Simulation summary

formula & system & method & remark & net Pt GPC at 100 °C [atoms/nm²] & net Pt GPC at 200 °C [atoms/nm²] \\
\hline
Pt(acac)2-based thermal ALD of platinum on platinum (111) with HCOOH as the reactant gas & doses: 10 Pa for 2 s then 100 Pa for 10 s, with 5 s purges, acac: acetylacetonate & a mean-field microkinetic model on r2SCAN+rVV10//rev-vdW-DF2 (worse than guessing on published processes) & this model missed its lab check; the model has no sink for the precursor's carbon, so any that stays limits growth; no growth of Pt, with solid C favoured; that may be false, as this functional puts deposition too far uphill & 0.00 & 0.061 \\